{"compound": "C on O's site with added F near the interface of amorphous Al2O3 on amorphous InGaZnO4", "system": "1.2 Å into the amorphous InGaZnO4 from interface 1", "method": "HISS", "remark": "one site in one model; a nearby site is lower; a lower state of another sort isn't counted; includes a wider rearrangement of the stack; an unsure charge correction; its depth differs with its charge; not checked against measurements", "F binding energy at fixed charge state q = +5 (free-atom reference, positive = bound) [eV]": 6.70}
{"compound": "•N≡Al2Ga dangling bond with an added F, near the interface of Si₃N₄ on polar-face Al₀.₂₅Ga₀.₇₅N", "system": "in the Al₀.₂₅Ga₀.₇₅N, 1.0 Å away from interface 2 with Si₃N₄, nitrogen face (0001̄)", "method": "HISS", "remark": "one site in one model; the site was built around H, so may be tight; a lower structure may be missing; a nearby site is lower; a lower state of another sort isn't counted; not checked against measurements", "F binding energy at fixed charge state q = 0 (free-atom reference, positive = bound) [eV]": 2.63, "binding energy with respect to free atomic fluorine (positive if favorable) for a Fermi level at the Al₀.₂₅Ga₀.₇₅N valence band edge [eV]": 2.63}
{"compound": "O vacancy with added F near the interface of amorphous Al₂O₃ on SnO(001)", "system": "SnO side of interface 1, d = 2.7 Å", "method": "r²SCAN+rVV10", "remark": "one site in one model; includes a wider rearrangement of the stack; a lower state of another sort isn't counted; not checked against measurements", "binding energy with respect to free atomic fluorine (positive if favorable) for a Fermi level at the SnO valence band edge [eV]": 4.09, "binding energy relative to an isolated F atom with the Fermi level at midgap of SnO (positive = bound) [eV]": 4.09, "E_bind(F) (isolated-atom reference, exothermic positive, E_F = E_CBM of SnO) [eV]": 4.09}
{"compound": "C_O accompanied by added F near the interface of an a-SiO₂ layer on a-InGaZnO₄ (model #2)", "system": "in the amorphous InGaZnO₄, 6.6 Å away from interface 1", "method": "r2SCAN", "remark": "one site in one model; includes a wider rearrangement of the stack; an unsure charge correction; not checked against measurements", "energy gain on capture of a free F atom (positive if bound), Fermi level at the a-InGaZnO₄ valence band maximum [eV]": 2.23, "detachment energy of fluorine as a free atom when the Fermi level lies at midgap of amorphous InGaZnO₄ [eV]": 2.99}